Compound; Symmetry; Functional; Result; observed
monoclinic PtGeSe₃; C2/m; r2SCAN+rVV10; "average net Bader charge per Pt atom 0.03 e; average net Bader charge per Ge atom 0.97 e; average net Bader charge per Se atom -0.33 e"; -
hexagonal LaAu₂Ga; P6₃/mmc; DFT (r2SCAN); mean atomic volume 22.4 Å³/atom; -
orthorhombic Cs₂CrO₄; Pnma; DFT (r2SCAN); enthalpy of formation -2.17 eV per atom; formation enthalpy -1429 kJ/mol (orthorhombic)
monoclinic La₄RuRh; C2/c; DFT (r2SCAN); mean atomic volume 31.1 Å³/atom; -
wolframite-type MnReO₄; P2/c; r2SCAN+U; electron band mass 3.10 m0; -
Na3TlPu2Se6; C2/m; r2SCAN+rVV10; enthalpy of formation -1.39 eV per atom; -
rhombohedral CsCr(CO₃)₂; R-3; r2SCAN+U; "valence band effective density of states Nv at 300 K 1.2e+21 cm⁻³; E(VB) − E(VB−1) in the spin channel of the valence-band maximum 0.00 eV; energy distance to the opposite-spin VBM 0.49 eV"; -
tetragonal LaNi₂Sn₂; I4/mmm; DFT (r2SCAN); "ε″ (interband, 0.5 eV) 38; ε″ (interband, 0.75 eV) 20; ε″ (interband, 1 eV) 12; ε″ (interband, 1.25 eV) 11; ε″ (interband, 1.5 eV) 10; ε″ (interband, 2 eV) 11"; -